| compound | symmetry | system | theory | remark | result |
|---|---|---|---|---|---|
| AlN(10-10) with coadsorbed OH (one on each surface Al) and H (one on each surface N) | - | etch step *Al + *OH + HCl(g) + H2O(g) → *Al-Cl + H2O(g) + H2O(g) (HCl turning OH into H2O, with H2O as the proton's relay), simulation cell of 0.93 nm² | RPBE//r²SCAN+rVV10 | not checked against measurements; a higher saddle may lie on the way; the saddle covers only a later part of the step; the saddle covers only part of the step; the surface is metastable, as it has a lower form | reverse energy barrier ΔE‡ relative to an intermediate 0.86 eV |
| amorphous HfO2 with 6.7 OH per nm² | - | C atom (bonded to 2 H, N and C) of intact adsorbed HNEtMe, coverage 0.84 per nm² | HSE06 ΔSCF on r²SCAN+rVV10 geometries | its lab check passed, but had no case like this; one small patch, and a learned potential made the glass | BE(C 1s) relative to E_vac of the surface prior to adsorption (single-line experimental calibration) 290.73 eV |
| a free-standing (100) film of 6 cation layers cut from polar orthorhombic (Pca21) ZrO2 | - | polar axis c, 1×2 cell, bare, doped with 1 Ce for Zr per 51 Å² cell, dopants in the middle layers | PBEsol on r²SCAN+rVV10 geometries | not checked against measurements; the doped film is only metastable | solution energy per cerium atom from fluorite CeO2, releasing monoclinic ZrO2 0.521 eV per Ce; doping-induced change in vacuum-level offset (absolute value) 0.05 eV |
| bare Ir(111) | - | band of the symmetric C-H stretch of CH3 bonded to Pt (2 modes per cell) at the reacting site after the step Pt(MeCp)Me3 → Pt(MeCp)Me2* + Me*, 1.0 nm² cell | rev-vdW-DF2 | not checked against measurements; other bonds also changed, which the equation doesn't show; the product may have lower forms | out-of-plane IR intensity per cell 21 km/mol |
| TiN | Fm-3m, No. 225 | beryllium diffusion by exchange with a vacancy, at a Ti lattice site with a paired Ti vacancy, rich limits bounded by the pure elements or by spontaneously forming vacancies, no competing compounds included | PBEsol on r²SCAN geometries | the same calculation in r2SCAN missed its lab check; diffusion in real samples may be far faster | diffusion activation energy at the equilibrium vacancy concentration under Ti-rich conditions 5.60 eV; diffusion activation energy at the equilibrium vacancy concentration under N-rich conditions 3.07 eV |
| single cobalt adatom on Cu(111) whose surface layer is a quarter Pt | - | - | transition-state theory on PBEsol with r²SCAN+rVV10's prefactor | not checked against measurements; the added element's arrangement is assumed | hopping rate per path in the easiest direction at 25 °C 2.2e+08 s⁻¹; hopping rate per path in the easiest direction at 100 °C 1.5e+09 s⁻¹; hopping rate per path in the easiest direction at 250 °C 1.3e+10 s⁻¹; hopping rate per path in the easiest direction at 400 °C 4.1e+10 s⁻¹ |
| polar tetragonal (P4mm) PbTiO3(001) slab between the (001) faces of two short-circuited platinum electrodes | - | PbO-terminated, 17 cation planes thick, fcc Pt electrodes lattice-matched to the film, sharp monodomain model, top interface's terminal cations fully replaced by Ba, P pointing up, toward the top interface | LDA on r²SCAN+rVV10 geometries | not checked against measurements; carriers spilled into the film in r2SCAN+rVV10, so barriers and fields reflect a pinned band edge, not the interface | change in the top electron barrier on going from the stoichiometric to the off-stoichiometric interface -0.85 eV |
| ordered Hf0.5Zr0.5O2 | Pc, No. 7 | nitrogen–magnesium complex (N_O–Mg_Hf), polar orthorhombic phase, Hf and Zr in alternate (001) planes, charge +2, spin 1/2, on the O site with 2 Hf and 1 Zr at a mean 2.11 Å, about C1 symmetry, nucleus: Zr with 7 O at 2.09 to 2.29 Å, 3.02 Å from the atom with the most spin | DD-PBE0 on HSE06 geometries | - | C_Q(⁹¹Zr) -32.6 MHz; Voronoi spin population of the atom 0.011 electrons |
| amorphous In-Ga-Zn oxide (In:Ga:Zn = 2:3:1) | - | In atom (neighbours O at 2.10, 2.13, 2.13 and 2.16 Å; H at 1.89 Å; nearest metal In at 3.25 Å; 1.89 Å from the defect) at an O vacancy holding one H (charge -1; as H on metal; the missing O was bonded to 3 In; nearest metals In at 1.8 Å, In at 2.3 Å, In at 2.5 Å, Zn at 2.9 Å and Ga at 3.0 Å) | HSE06 ΔSCF on r²SCAN geometries | not checked against measurements; a learned potential made the glass; metals trap two of the electrons, and in HSE06 such forms are almost never as stable as charge +1; without the cell's charged background, about 0.2 eV higher per unit of positive charge | In 3d core-level binding energy shift relative to the In average in the defect-free film 0.29 eV |
| In-Ga-Zn oxide (amorphous, 3:2:1 metal atomic ratio) | - | O atom (bonded to 2 In and 1 Ga; to 3 In and 1 Ga without the defect; 3.14 Å from the defect) at an O vacancy holding one H (charge -1; as H on metal; the missing O was bonded to 4 In; nearest metals In at 1.9 Å, In at 2.1 Å, In at 2.4 Å, In at 2.9 Å and Ga at 3.5 Å) | LAK on r²SCAN geometries | such values missed their lab check; a learned potential made the glass; it may ionize in a larger cell; metals trap two of the electrons, and in HSE06 such forms are almost never as stable as charge +1 | ¹⁷O quadrupolar coupling constant C_Q 4.36 MHz |
| gas-phase abstraction pathway from IrF6 + GeH3 to IrF5 + GeH3F | - | - | ωB97M-V//ωB97X-D3(BJ) | this method missed its lab check on transition metals' reaction enthalpies; a ground state's spin is unsure; strong spin-orbit coupling is left out | Δ_rH(298 K) -225.2 kJ/mol; reaction Gibbs energy Δ_rG at 100 °C and 1 bar -238.6 kJ/mol; reaction Gibbs energy Δ_rG at 200 °C and 1 bar -241.8 kJ/mol; reaction Gibbs energy Δ_rG at 300 °C and 1 bar -244.8 kJ/mol; reaction Gibbs energy Δ_rG at 400 °C and 1 bar -247.8 kJ/mol |
| gaseous Ir(CH3O)2F4 | - | - | ωB97M-V//ωB97X-D3(BJ) | the doublet is spin-contaminated, so the true gap may be twice this; strong spin-orbit coupling is left out | quartet-to-doublet spin-state energy difference, E_doublet − E_quartet 21.6 kJ/mol |
| aqueous reaction in which Cl2 oxidizes the germanium cluster model GeH(GeH3)2-H at its Ge–H bond | - | extra explicit H2O: 3, etchant: 1 mol/L, mechanism: one-step oxidation | LC-ωPBE-D3(BJ)/SMD//B3LYP-D4 | this method missed its lab check; rough, as its top isn't a saddle; ωB97M-V's barriers for Ge and SiGe are far above those from measured etch rates | largest free energy barrier at 25 °C measured from the reactants or any preceding minimum 18.4 kJ/mol; log10 of the reaction rate per bond in 1/s from the Eyring equation at 25 °C with 1 M etchant 9.6 |
| bulk AlAs (F-43m) in which Cd substitutes for 6.25% of the Al (N_Cd = 1.4×10²¹ cm⁻³) | - | periodic charge-neutral doping, pristine r2SCAN lattice constants, SOC not included | r2SCAN | not checked against measurements | distance of E_F below the VB edge 0.182 eV; energy difference between the conduction band edge and the Fermi level (E_c − E_F) 1.895 eV |
| gas-phase ligand-exchange reaction VCl4 + Si2H6 → VHCl3 + SiH3SiH2Cl | - | - | transition-state theory with Eckart tunneling on PW6B95-D3(BJ)//ωB97X-D3(BJ) | not checked against measurements | log10 k at 100 °C (high-pressure limit, k in cm³ molecule⁻¹ s⁻¹) -27.4; log10 k at 200 °C (high-pressure limit, k in cm³ molecule⁻¹ s⁻¹) -24.5; log10 k at 300 °C (high-pressure limit, k in cm³ molecule⁻¹ s⁻¹) -22.6; log10 k at 400 °C (high-pressure limit, k in cm³ molecule⁻¹ s⁻¹) -21.2 |
| As vacancy close to the In0.5Ga0.5As(110)/Al2O3 interface | - | 5.0 Å into the In0.5Ga0.5As from interface 1, the upper (110) face of In0.5Ga0.5As against Al2O3, site bonded to 2 Ga + 2 In | HISS | one site in one model; includes a wider rearrangement of the stack; the same calculation in HSE06 missed its lab check | thermodynamic charge transition level ε(+1/-1) referenced to the In0.5Ga0.5As valence band maximum 0.79 eV |
| monoclinic ZrO2 | P21/c | Ge on Zr's site next to Sc on Zr's site, charge 0, spin 1/2, about C1 symmetry, nucleus: Sc with 6 O at 2.05 to 2.28 Å, part of the defect, 2.85 Å from the atom with the most spin | DD-PBE0 on HSE06 geometries | not checked against measurements; a lower, rearranged state exists | eQV_zz/h at the ⁴⁵Sc nucleus -31.2 MHz |
| monoclinic Ga2O3 | - | gallium-site cadmium (Cd_Ga), charge +1, spin 1, on the Ga site with 6 O at a mean 2.00 Å, about Cs symmetry, nucleus: O with 3 Ga at 1.89 to 2.13 Å and 1 Cd at 2.13 Å, 2.99 Å from the atom with the most spin | DD-PBE0 on HSE06 geometries | - | ¹⁷O Fermi contact term -16.4 MHz; axial component of the ¹⁷O hyperfine tensor, (A∥ − A_iso)/2 -21.9 MHz; Voronoi spin population of the atom 0.262 electrons |
| a-SiO2 (4.1 OH/nm²) | - | band of the Si-O stretch of OH bonded to Si (mixed with the Si-O stretch of O bonded to Ru and Si; the higher in wavenumber of 2 such; one mode per cell) at the reacting site after the step O-H* + O-Ru(EtCp)* → (O)2Ru* + EtCpH (earlier: Ru(EtCp)(dmpd) binds at O-H and loses dmpd as Hdmpd; dmpd = 2,4-dimethylpentadienyl), in-plane cell area of 1.5 nm² | PBEsol | one small patch, and a learned potential made the glass; the product may have lower forms | average length of the stretching bonds 1.618 Å |
| zinc blende BN | - | hydrogen–magnesium complex (H_i–Mg_B), lowest formation energy configuration for each q | HSE06 | one charge would lose its carrier to a band; not checked against measurements | (+/0) CTL above the VBM -0.02 eV; pressure dependence of the (+1/0) level above E_V, d(E_T − E_V)/dP 0 meV/GPa; rate of change with pressure of E_C − E_T for the (+1/0) level 4 meV/GPa |
| amorphous In-Ga mixed oxide with a molar In-to-Ga ratio of 1:5 | - | O atom (bonded to 3 Ga; 3.69 Å from the defect) at an O vacancy holding one H (charge -1; as H on metal; the missing O was bonded to 1 In and 2 Ga; nearest metals Ga at 1.3 Å, Ga at 2.0 Å, In at 2.2 Å, Ga at 3.5 Å and Ga at 3.6 Å) | r2SCAN | not checked against measurements; a learned potential made the glass; metals trap two of the electrons, and in HSE06 such forms are almost never as stable as charge +1; without the cell's charged background, about 0.2 eV higher per unit of positive charge; with the core hole its sign may differ | initial-state O 1s core-level binding energy shift relative to the O average in the defect-free film 0.12 eV; initial-state O 1s core-level binding energy shift relative to the same atom in the defect-free structure -0.03 eV |
| OH- and H-passivated Si(100)-2×1 (one of each per dimer, OH lining one side of the row and H the other) | - | C atom (in a molecule with no bond to the surface; bonded to H, 2 C and Hf; one of 5 alike) of intact adsorbed HfCp(NMe2)3, 0.85 nm⁻² coverage | PBEsol ΔSCF on r²SCAN+rVV10 geometries | not checked against measurements; the surface is metastable, as it has a lower form | BE(C 1s) − BE(C 1s of C bonded to H, 2 C and Hf in gaseous HfCp(NMe2)3) -0.25 eV |
| ZrN | Fm-3m, No. 225 | (110)[1-10] shear superimposed on a constant hydrostatic tensile stress of 2 GPa, other stress components relaxed, stress and strain relative to the hydrostatic state | r2SCAN | past the first instability in r2SCAN | normal strain ε_n across the shear plane at γ = 14% 3.2 %; normal strain ε_n across the shear plane at γ = 17.5% 5.1 %; normal strain ε_n across the shear plane at γ = 21% 7.1 %; normal strain ε_n across the shear plane at γ = 24.5% 9.1 % |
| Ru | P63/mmc | cleavage through a sheet of Ta on Ru sites in the (0001) plane, 7.9 Ta per nm² or 1 per 2 primitive cells of the plane, neutral cell, cut between atomic planes 2.13 Å apart | r²SCAN+rVV10 on r²SCAN geometries | not checked against measurements | W_sep(with Ta) − W_sep(pure) per Ta atom for rigid cleavage -0.12 eV; ideal cleavage strength (rigid separation, estimated at the opening where the r2SCAN stress peaks) 40.4 GPa; relative change in peak traction compared with the pure crystal, estimated at the r2SCAN peak opening -3.9 % |